Calculated properties

1. a-HfO₂ (6.7 OH/nm²), trichloro(cyclopentadienyl)hafnium adsorbed on a full inhibitor layer of acetylacetone (enol) (bound by Hacac + OH* → C5H7O2* + H2O; 3.3 per nm²), less one molecule per cell,, 1.19 nm² cell: rev-vdW-DF2//r²SCAN+rVV10 (remark: not checked against measurements; one patch of a glass that a learned potential made) adsorption energy for molecular (undissociated) adsorption, negative if favorable -0.44 eV
2. clean TiN(100) surface, RuO4 adsorbed on a full inhibitor layer of diethyl sulfide (bound by Et2S → C2H5S* + C2H5*; 2.2 per nm²), 1.78 nm² cell: r²SCAN+rVV10 (remark: not checked against measurements; its electronic state is in doubt) adsorption energy for molecular (undissociated) adsorption, negative if favorable -5.56 eV
3. amorphous SiO2 with 4.1 OH per nm², (ethylcyclopentadienyl)(pyrrolyl)ruthenium adsorbed on a full inhibitor layer of (dimethylamino)trimethylsilane (bound by SiMe3(NMe2) + H* → SiC3H9* + C2H7N; 2.8 per nm²), less one molecule per cell,, 1.45 nm² cell: optB88-vdW//r²SCAN+rVV10 (remark: not checked against measurements; one patch of a glass that a learned potential made; the slab has a lower form) adsorption energy for molecular (undissociated) adsorption, negative if favorable -0.97 eV